DFT results

| compound | space group | system | method | remark | result |
|---|---|---|---|---|---|
| Hf_Mo near the amorphous HfO₂/MoS₂ monolayer heterointerface | - | 3.0 Å from interface 2 on the monolayer MoS₂ side, 6-fold S-coordinated site | HSE06+D3(BJ) | one site in one model; this method missed its lab check | Fermi-contact term A_iso for Mo-95, atom of highest spin density, q = +1 31.8 MHz |
| a-InZnO (In:Zn = 1:3) | - | Zn atom (bonded to 4 O; 3.99 Å from the defect) at interstitial H (charge +1; as a hydroxyl; nearest metals Zn at 2.3 Å, Zn at 2.4 Å, Zn at 2.5 Å, Zn at 2.8 Å and In at 3.3 Å) | r²SCAN | such values missed their lab check; a learned potential made the glass; includes a lasting rearrangement of the glass | ⁶⁷Zn quadrupolar coupling constant C_Q 34.7 MHz; quadrupolar asymmetry parameter ηQ 0.37 |
| Al(CH3)Cl adsorbed on Al-terminated NiAl(100) | - | - | rev-vdW-DF2 | this method missed its lab check | formation energy taking Al(s), CH₄(g), HCl(g) and H₂(g) as the reference states -2.04 eV |
| monoclinic HfO₂(010) film with Mo(110) top and bottom electrodes and 5.6 × 10¹⁴ cm⁻² of extra oxygen | - | Al on Hf's site (3.3 Å into the monoclinic HfO2(010) from the electrode's outer plane; nearest its centre are Al at 0.0 Å, O at 1.8 Å and O at 1.8 Å) in a stack | PBEsol on r2SCAN geometries | atoms' shifts narrowly missed their lab check; one small model of the interface; atoms move off their sites | defect-induced initial-state Hf 4f binding-energy shift for one atom 3.6 Å from the defect center (2nd highest value among 3 site types at that distance) 0.06 eV; initial-state Hf 4f core-electron binding energy shift (ΔCEBE) induced by the defect on one atom lying 3.6 Å from its centre, the highest in value of 3 classes at that radius 0.15 eV; initial-state Mo 3d BE with the defect minus that without it, for one atom 3.6 Å from the defect center -0.05 eV; initial-state O 1s BE with the defect minus that without it, for one atom 3.6 Å from the defect center -0.01 eV |
| HCOOH* dissociating to HCOO* + H* on Ru(0001) at 1.9 chd/nm² | - | 1.59 nm² cell, chd: 1,3-cyclohexadiene | rev-vdW-DF2 | this method missed its lab check on clean surfaces' barriers; any barrier to entering the layer is left out | apparent activation energy relative to the gas-phase reactant -0.63 eV |
| α-quartz germanium dioxide | - | potassium in an interstitial position (Kᵢ) | DD-RSH-CAM | a lower state may be missing; the host's gap may be too wide; this method missed its lab check | E(+/0) - E_VBM 8.15 eV; E_CBM - E(+/0) 0.23 eV |
| α-alumina | - | complex of nitrogen incorporated on the oxygen sublattice and fluorine incorporated on the oxygen sublattice (NO–FO), charge -1, spin 1/2, about C1 symmetry, nucleus: O with 4 Al at 1.82 to 2.01 Å, 3.46 Å from the atom with the most spin | r2SCAN on HSE06 geometries | this charge is never the stable one; in a test radical the isotropic part was over 25% off the all-electron value | ¹⁷O hyperfine coupling (Axx + Ayy + Azz)/3 -22.9 MHz; uniaxial hyperfine constant b of the oxygen-17 nucleus (A∥ = a + 2b) -1.30 MHz |
| diamond cubic Si | Fd-3m | Au on Si's site next to Se on Si's site, charge +1, spin 1, about C3v symmetry, nucleus: Si with 4 Si at 2.35 to 2.36 Å, 7.71 Å from the atom with the most spin, mean of 6 alike | PBEsol on HSE06 geometries | the ground state is unsure; the isotropic part lacks core polarization | Si-29 contact hyperfine constant -3.66 MHz; A_dip(²⁹Si) (A∥ = A_iso + 2A_dip) -1.18 MHz |
| wurtzite ZnO with Na on 25% of the cation sites and In on 25% of the cation sites | - | stress-free, one quasi-random Zn24Na12In12O48 cell, single domain | HSE | not checked against measurements; functionals disagree widely | piezoelectric tensor component e33 1.77 C/m² |
| amorphous SiO2 with 4.1 F per nm² | - | etch step (*O)SiF3 + HF(g) + NH3(g) → *OH + NH3(g) + SiF4(g) (HF breaking the last Si-O back bond, with NH3 as the proton's relay; once the site has reacted with 2 HF), at the Si that starts bonded to F at 1.56, F at 1.57, F at 1.57 and O at 1.60 Å, whose 1.60 Å bond breaks, 1.45 nm² cell | HSE06-D3(BJ)//r2SCAN+rVV10 | not checked against measurements; one patch of a glass that a learned potential made; one site of one small amorphous model; the surface is metastable, as it has a lower form | ΔE (separated reactants → separated products) 0.02 eV; adsorbed product complex energy with respect to the isolated reactants -0.73 eV; total desorption energy of the two gaseous products 0.75 eV |
| Ag(111) (clean surface) | - | ordered monolayer of the thiol C6HF5S (R-SH → RS* + ½ H2, R = pentafluorophenyl) | BEEF-vdW on rev-vdW-DF2 geometries | this kind of calculation missed its lab check; without the metal adatoms that real thiolates bind | molecular areal density of lowest energy per molecule (candidates 2.78, 3.47 and 3.97) 2.78 molecules/nm² |
| bare monoclinic WO3(001) | - | etch step SOCl2(g) → 2 Cl (each on 1 W) + SO (on 1 O) (SOCl2 breaking its S-Cl bond), 1.08 nm² cell | r2SCAN+rVV10 | - | qTS(W) of the reacting atom (Bader) 3.12 e; qTS(O) of the reacting atom (Bader) -0.91 e; qTS(S) of the reacting atom (Bader) 1.93 e; qTS(Cl) of the reacting atom (Bader) -0.56 e |
| orthorhombic Hf0.5Zr0.5O2(100) on amorphous SiO2 | - | Hf atom (bonded to 6 O at 2.06 to 2.30 Å; 2.1 Å from the defect's centre; 4.0 Å into the orthorhombic Hf0.5Zr0.5O2 from the interface) at an O vacancy (charge -2; 4.5 Å into the orthorhombic Hf0.5Zr0.5O2 from the interface) in a stack | PBEsol ΔSCF on HSE06 geometries | atoms' shifts narrowly missed their lab check; one small model of the interface; the alloy is an ordered stand-in; the frozen core made Hf's shifts 21% too large in test molecules | XPS binding-energy shift of Hf 4f from the same atom's defect-free value -0.88 eV; initial-state term of ΔEB(Hf 4f) relative to the same atom in the defect-free model -0.29 eV; screening part of the defect-induced Hf 4f core-level shift (same atom, with vs. without the defect) -0.59 eV |
| GaN(0001), with OH on three in four of the top Ga atoms and H2O on the rest | - | reaction O-H* + TiCl4 → O-TiCl3* + HCl (first ligand exchange), 1.05 nm² cell | HSE06-D3(BJ)//r2SCAN+rVV10 | not checked against measurements; other bonds change too; the polar slab has an unscreened field | adsorption energy before reaction (negative if bound) -1.77 eV; ΔE_rxn from the separated reactants to the separated products -1.23 eV; product-complex energy relative to the separated reactants (products adsorbed, not yet desorbed) -1.83 eV; product desorption energy 0.60 eV |
| amorphous In-Zn oxide (In:Zn = 1:2) | - | In atom (bonded to 6 O; 3.50 Å from the defect) at an O vacancy holding two H (charge 0; as two H on metals; the missing O was bonded to 1 In and 3 Zn; nearest metals Zn at 1.8 Å, In at 1.8 Å, Zn at 2.2 Å, Zn at 2.7 Å and In at 3.2 Å) | HSE06 on r2SCAN geometries | such values missed their lab check, which had only other elements; a learned potential made the glass; the sign means little, as η is near 1 | ¹¹⁵In quadrupolar coupling constant C_Q -111 MHz |
| hydroxylated bixbyite Y₂O₃(111) surface with 3.1 bridging OH groups per nm² | - | surface Y atom (bonded to 6 O, and to O of the adsorbate; 1.5 Å below the adsorbate-free surface's top heavy atom; one of 2 alike) beside reacted HCOOH (split into CHO2 (on Y) and H (on O)), adsorbed at an areal density of 0.52/nm² | PBEsol ΔSCF on r2SCAN+rVV10 geometries | its lab check passed, but had no case like this; its calibration, in a metal, may not carry over; other products may be lower; less sure for a transition metal in a compound | Y 3d5/2 core-level binding energy (CLBE, from the surface's pre-adsorption vacuum level, aligned to one measured peak) 160.35 eV |